* (-111) face of bare monoclinic ZrO2, ordered monolayer of the sulfonic acid C6H6O3S (R-SO3H → RSO3* + H*, R = phenyl, H* on a surface anion), areal density 2.25 nm⁻², 1-molecule supercell: optB88-vdW on rev-vdW-DF2 geometries (remark: this kind of calculation missed its lab check; such changes were mostly too negative) coating-induced work function change Δφ from the vacuum level shift under flat-band conditions -0.13 eV
* pristine Al(111), ordered monolayer of the phosphonic acid C6H7O3P (R-PO(OH)2 → RPO3* + H2, R = phenyl), areal density 4.84 nm⁻², 2-molecule supercell: r2SCAN+rVV10 on rev-vdW-DF2 geometries (remark: this kind of calculation missed its lab check; such changes were mostly too negative; a thicker slab binds a little more weakly; the molecules pull a cation off the surface, and may etch it) work function change upon coating -1.88 eV
* bare Re(0001), ordered monolayer of the thiol C6H6S (R-SH → RS* + ½ H2, R = phenyl), 5.08 molecules per nm², 2 per cell: BEEF-vdW on rev-vdW-DF2 geometries (remark: this kind of calculation missed its lab check; such changes were mostly too negative) work function change upon coating -1.90 eV
* bare wurtzite ZnO(10-10), ordered monolayer of the thiol C11H24S (R-SH → RS* + H*, R = undecyl, H* on a surface anion), 3.98 molecules per nm², 2 per cell: optB88-vdW on rev-vdW-DF2 geometries (remark: this kind of calculation missed its lab check; such changes were mostly too negative) coating-induced work function change Δφ from the vacuum level shift under flat-band conditions -0.79 eV
* bare tetragonal SrTiO3(001), SrO-ended, ordered monolayer of the carboxylic acid C13H26O2 (R-COOH → RCOO* + H*, R = dodecyl, H* on a surface anion), 4.95 molecules per nm², 3 per cell: r2SCAN+rVV10 on rev-vdW-DF2 geometries (remark: this kind of calculation missed its lab check; such changes were mostly too negative; includes a rearrangement of the surface) coating-induced work function change Δφ from the vacuum level shift under flat-band conditions 2.17 eV
* adsorbate-free GaN(10-10), ordered monolayer of the alcohol C10H5F17O (R-OH → RO* + H*, R = 1H,1H,2H,2H-perfluorodecyl, H* on a surface anion), areal density 2.03 nm⁻², 1-molecule supercell: r2SCAN+rVV10 on rev-vdW-DF2 geometries (remark: this kind of calculation missed its lab check; such changes were mostly too negative) coating-induced work function change Δφ from the vacuum level shift under flat-band conditions 0.06 eV
* adsorbate-free RuAl(110), ordered monolayer of the phosphonic acid C12H24F3O3P (R-PO(OH)2 → RPO3H* + ½ H2, R = 12,12,12-trifluorododecyl), areal density 3.19 nm⁻², 2-molecule supercell: r2SCAN+rVV10 on rev-vdW-DF2 geometries (remark: this kind of calculation missed its lab check; r2SCAN+rVV10's magnetism here may be an artefact; such changes were mostly too negative) work function change upon coating -0.78 eV
* bare rutile SnO2(110), ordered monolayer of the carboxylic acid C12H24O3 (R-COOH → RCOO* + H*, R = 11-hydroxyundecyl, H* on a surface anion), 2.33 molecules per nm², 1 per cell: optB88-vdW on rev-vdW-DF2 geometries (remark: this kind of calculation missed its lab check; sensitive to the slab's thickness; such changes were mostly too negative) coating-induced work function change Δφ from the vacuum level shift under flat-band conditions -1.78 eV